| compound | space group | functional | theoretical band gap [eV] |
|---|---|---|---|
| orthorhombic IrPtGeSi | Pmn21 | DFT-LDA | 0.0 |